First-principles data

Within LAK on r2SCAN geometries, a Ga atom (bonded to 5 O; 3.54 Å from the defect) at interstitial H (charge +1; as a hydroxyl; nearest metals Ga at 2.3 Å, Ga at 2.5 Å, In at 3.2 Å, Ga at 3.4 Å and In at 3.5 Å) in InGaZnO4 (amorphous, quench rate = 270 K/ps) (remark: such values missed their lab check; a learned potential made the glass; includes a lasting rearrangement of the glass) is found to have a nuclear quadrupole coupling constant C_Q of ⁷¹Ga of 18.4 MHz.